Computed values

Formula  Space group  Case  Method  Remark  Result
AuSn2Bi2  C222  on the lattice of AuSn2Sb2  PBEsol  -  density of states within about 0.2 eV of the Fermi energy 0.475 states/eV per atom
lead germanide PbGe9  No. 160  -  WC  -  density of states within about 0.2 eV of the Fermi energy 0.089 states/eV per atom
titanium tantalum niobium nitride Ti2TaNbN4  No. 160  +1.6% biaxial strain in the (0001) plane  LAK  -  density of states within about 0.2 eV of the Fermi energy 0.427 states/eV per atom
Mn-Co-Ni compound Mn3Co2Ni  No. 164  -  vdW-DF-cx  -  density of states within about 0.2 eV of the Fermi energy 0.755 states/eV per atom; spin polarization ratio near the Fermi energy 78.09 %; largest local spin magnetic moment μ_spin 3.206 μB
Zr2CN  No. 123  -  PBEsol  -  density of states within about 0.2 eV of the Fermi energy 0.249 states/eV per atom; mean magnitude of the group velocity on the Fermi surface 7.997 10⁵ m/s; VRH shear modulus G 184.5 GPa; E_Hill 445.5 GPa; stiffness matrix element C11 490.5 GPa; stiffness matrix element C12 162.2 GPa
Ni2Ge  P63/mmc  at 5 GPa  PBEsol  -  density of states within about 0.2 eV of the Fermi energy 0.590 states/eV per atom
molybdenum rhenium selenide MoReSe4  No. 187  -  PBE  -  density of states within about 0.2 eV of the Fermi energy 0.608 states/eV per atom; spin polarization ratio near the Fermi energy 3.07 %; largest local spin magnetic moment μ_spin 0.103 μB
calcium chromium rhenium oxide Ca2CrReO6  No. 225  on the lattice of Sr2CrReO6  PBE  doubtful  density of states within about 0.2 eV of the Fermi energy 0.245 states/eV per atom; spin polarization ratio near the Fermi energy -99.97 %; largest local spin magnetic moment μ_spin 2.031 μB
lithium yttrium zinc germanide LiYZn4Ge4  No. 99  -  r²SCAN  -  density of states within about 0.2 eV of the Fermi energy 0.152 states/eV per atom
W2MoGeSi5  No. 8  -  LAK  -  density of states within about 0.2 eV of the Fermi energy 0.068 states/eV per atom
TaNb2W4Al  P4/mmm  -  SCAN  -  density of states within about 0.2 eV of the Fermi energy 0.794 states/eV per atom
Ni-Cu-Al compound NiCu3Al3  No. 8  -1.5% uniaxial strain along [010]  PBEsol  -  density of states within about 0.2 eV of the Fermi energy 0.245 states/eV per atom; strain energy per atom -0.005 meV per atom; applied uniaxial stress (σ > 0 for tension) -0.004 GPa
CoNi2Cu  Cmmm  -  LDA  -  density of states within about 0.2 eV of the Fermi energy 1.276 states/eV per atom; mean magnitude of the group velocity on the Fermi surface 2.229 10⁵ m/s; spin polarization ratio near the Fermi energy -67.82 %; largest local spin magnetic moment μ_spin 1.464 μB
Pd-Ni compound PdNi2  No. 15  +0.8% biaxial strain in the (010) plane  PBEsol  -  density of states within about 0.2 eV of the Fermi energy 1.621 states/eV per atom; spin polarization ratio near the Fermi energy -80.90 %; largest local spin magnetic moment μ_spin 0.787 μB; strain energy per atom 1.672 meV per atom; average in-plane stress (tensile positive) 3.141 GPa
Ga2NP  No. 164  on the lattice of Al2NP  vdW-DF-cx  -  density of states within about 0.2 eV of the Fermi energy 0.286 states/eV per atom; mean magnitude of the group velocity on the Fermi surface 10.31 10⁵ m/s
Cu2SeTe  No. 187  -0.8% uniaxial strain along [0001]  PBE  -  density of states within about 0.2 eV of the Fermi energy 0.584 states/eV per atom; mean magnitude of the group velocity on the Fermi surface 6.439 10⁵ m/s